r²SCAN gives Zn2MgSe3 (space group Imm2, no. 44) a total magnetic moment per atom of 0.00 Bohr magnetons per atom.

r²SCAN+U predicts that Ni2TlSbO6 (space group R3, no. 146) has a total magnetic moment per atom of 0.00 Bohr magnetons per atom.